We ran DFT-PBEsol on In<sub>2</sub>Au<sub>2</sub>O<sub>3</sub>S<sub>3</sub> (space group C2) and found that its minimum distance from O to its nearest neighbors is 2.067 Å and its first-shell O bond distance (max.) is 2.243 Å.

We ran DFT-PBE on RbOH (space group P21/m) and found that its minimum distance from O to its nearest neighbors is 0.973 Å and its first-shell O bond distance (max.) is 0.973 Å.